Computed values

Q: What does RPBE give for the gallium–nitrogen complex (Ga_Ge–N_Ge) in diamond-cubic germanium (at the measured lattice, charge 0, C3v symmetry)?
A: The mean distance from N to 3 Ge neighbours (for the defect's N, 64-site cell, one k-point) is 2.099 Å.